DFT results

| formula | space group | system | method | result |
|---|---|---|---|---|
| ordered Cd₀.₇₅Zn₀.₂₅O(110) surface | #31 | Cd-terminated, with O and Cd beneath, from the bulk band edges | r2SCAN meta-GGA | VBM depth below vacuum 5.6 eV |
| GeAt₄O₁₂ | #2 | Ni dopant on an At site (Ni_At), Wyckoff site 2i, x = 0.01, y = 0.72, z = 0.33 | r²SCAN with HSE06 band edges | E(+1/0) - E_VBM 0.80 eV; E_CBM - E(+1/0) 2.50 eV; E(0/-2) - E_VBM 1.45 eV; E_CBM - E(0/-2) 1.85 eV; E(-2/-3) - E_VBM 1.93 eV; E_CBM - E(-2/-3) 1.38 eV |